First-principles data

Calculations on an added bromine atom in amorphous Ti35Si22N43 (averaged over the simulated samples) with DFT-r2SCAN (remark: not checked against measurements; a site's energy may be too low, if the glass itself settled; a saddle's energy may be too low, if the glass itself settled; a most stable site has a host atom moved to another place, and a lower one may have been missed; leaves out a cell with no converged saddle; a learned potential made the glass) yield a zero-point correction to the activation energy of diffusion of 0.00 eV. Calculations on an added chlorine atom in amorphous W2N (averaged over the simulated samples) with DFT-r2SCAN (remark: not checked against measurements; the glass itself settled at a site, which makes this unsure; a cell of the glass isn't fully settled; the settled glass's own saddles weren't calculated, which makes the barrier unsure; a most stable site has a host atom moved to another place, and a lower one may have been missed; an unconverged hop may be higher; the glass itself settled at a saddle, which makes this unsure; leaves out a cell with no converged saddle; a learned potential made the glass) yield a zero-point correction to the activation energy of diffusion of 0.00 eV. Calculations on an added chlorine atom in amorphous W4N (averaged over the simulated samples) with DFT-r2SCAN (remark: not checked against measurements; a most stable site has a host atom moved to another place, and a lower one may have been missed; an unconverged hop may be higher; a learned potential made the glass) yield a zero-point correction to the activation energy of diffusion of -0.01 eV. With DFT-r2SCAN, we obtain for an added boron atom in amorphous Ti60Ni40 (averaged over the simulated samples) (remark: not checked against measurements; a site's energy may be too low, if the glass itself settled; a most stable site has a host atom moved to another place, and a lower one may have been missed; the chain of hops may not join up in DFT; a learned potential made the glass) a zero-point correction to the activation energy of diffusion of -0.01 eV. With DFT-r2SCAN, we obtain for an added oxygen atom in amorphous Zr41Si11N48 (averaged over the simulated samples) (remark: not checked against measurements; a most stable site has a host atom moved to another place, and a lower one may have been missed; the glass itself settled at a site, which makes this unsure; leaves out a cell with no converged saddle; a learned potential made the glass) a zero-point correction to the activation energy of diffusion of -0.02 eV. With DFT-r2SCAN, we obtain for an extra He atom in amorphous Ti42Si8N50 (mean over cells) (remark: not checked against measurements; a cell of the glass isn't fully settled; the settled glass's own saddles weren't calculated, which makes the barrier unsure; a most stable site has a host atom moved to another place, and a lower one may have been missed; a learned potential made the glass) a zero-point correction to the activation energy of diffusion of 0.03 eV.